DFT results

Task: estimate the DFT (PBEsol) result for orthorhombic Gd2 Mg3 Ni2(110) (Cmmm, orthorhombic) (7.6-Å-thick slab).
Answer: D(E) averaged from about 0.2 eV below to about 0.2 eV above E$_F$ 0.871 states/eV per atom, spin polarization P close to the Fermi level -1.90 % and largest atomic spin magnetic moment 6.999 μ_B

Q: What does r2SCAN meta-GGA give for a vanadium-for-Hf substitution in tetragonal Cu1 Hf1 Zr2 (P4/mmm, tetragonal) (1/8 substitution)?
A: The unit-cell parameter a is 3.154 Å, the unit-cell parameter c is 7.927 Å, the doped-site bond distance d$_{avg}$, averaged over the 12 nearest neighbours is 3.089 Å and the per-atom volume change ΔV/V$_0$ is -1.362 %.

Task: estimate the N12 result for the Zn$_{\mathrm{In}}$ defect in wolframite indium orthotantalate (1/4 substitution).
Answer: net μ$_{spin}$ per cell 1 μ_B and largest atomic spin magnetic moment 0.095 μ_B

Q: What does HSE06 hybrid DFT give for orthorhombic Au3 S2 Se2 Ta1 (Cmm2, orthorhombic)?
A: The VRH shear modulus G is 18.00 GPa, the E$_{Hill}$ is 45.74 GPa, the Au$_3$TaSe$_4$–Au$_3$TaS$_4$ mixing energy (P$\bar{4}$3m endmembers as reference) is -3.772 meV atom⁻¹, the ν (Hill average) is 0.270, the speed of sound (longitudinal, polycrystalline) is 2.758 km s⁻¹ and the aggregate shear-wave velocity V$_S$ is 1.547 km s⁻¹.

Q: What does BLYP give for the (10-10) surface of SnGe3 (R-3) (9.0 Å film) (remark: doubtful: it includes the strain energy of another functional's geometry)?
A: The surface formation energy is 0.3 J/m2.

Task: estimate the r2SCAN meta-GGA result for trigonal Ba1 Co1 O6 Os1(11$\bar{2}$0) (P312, trigonal) (10.2-Å-thick slab).
Answer: average distance from each atom to its closest neighbor 1.910 Å, film thickness (nucleus to nucleus) 9.946 Å and shortest nearest-neighbor distance 1.674 Å

Task: estimate the DFT (PBEsol) result for RbCa2Cl5 (Immm).
Answer: Debye temperature from elastic constants 250.0 K

Task: estimate the HSE06 hybrid DFT result for As substituting for S (site 2 of 2) in a sheet of Mo2S2SeTe (12.5% As).
Answer: theoretical maximum gap around the Fermi energy 1.091 eV, theoretical energy gap between occupied and unoccupied states 0.591 eV, net μ$_{spin}$ per cell 1 μ_B and largest atomic spin magnetic moment 0.186 μ_B

Task: estimate the DFT (PBEsol) result for monoclinic Ga2 Sr5(001) (C2/c, monoclinic) (12.1-Å-thick slab).
Answer: D(E) averaged from about 0.2 eV below to about 0.2 eV above E$_F$ 1.229 states/eV per atom

Q: What does r2SCAN meta-GGA give for Cl substituting for C in Ni3InC (R-3m) (1 in 7)?
A: The unit-cell parameter a is 5.509 Å, the unit-cell parameter c is 6.755 Å, the doped-site bond distance d$_{avg}$, averaged over the 6 nearest neighbours is 2.232 Å and the per-atom volume change ΔV/V$_0$ is 4.811 %.

Task: estimate the r2SCAN meta-GGA result for monoclinic Co1 Ni5(001) (P2/m, monoclinic) (6.0-Å-thick slab).
Answer: D(E) averaged from about 0.2 eV below to about 0.2 eV above E$_F$ 0.995 states/eV per atom, spin polarization P close to the Fermi level -69.76 % and largest atomic spin magnetic moment 1.921 μ_B

Q: What does DFT (PBEsol) give for a slab cut parallel to the (001) plane of CmAs (thickness ca. 12 Å, Cm → Er substitution at the outermost Cm positions)?
A: The total magnetic moment per atom is 2.4 Bohr magnetons per atom.

Task: estimate the HSE06 hybrid DFT result for the Ag$_{\mathrm{Pd}}$ defect (site 3 of 4) in tetragonal Al2 Pd9 Ti1 (P4/mmm, tetragonal) (1/36 substitution).
Answer: D(E) averaged from about 0.4 eV below to about 0.4 eV above E$_F$ 0.389 states/eV per atom

Q: What does HSE06 hybrid DFT give for the V$_{\mathrm{Se}}^{×}$ defect (next to 2 Hf and 1 Zr) in a sheet of Hf2 Se6 Zr1 (simulation box of 27 atoms)?
A: The E$_{vac}$ − E$_{VBM}$ is 4.7 eV.

Task: estimate the HSE12s+SOC result for orthorhombic Mo2 Nb1 Ta1(100) (Cmm2, orthorhombic) (9.5-Å-thick slab).
Answer: theoretical energy band gap 0.0 eV

Q: What does r2SCAN+D3(BJ)+SOC give for tetragonal As1 Ti1 V1(100) (P4/nmm, tetragonal) (5.3-Å-thick slab)?
A: The theoretical energy band gap is 0.0 eV.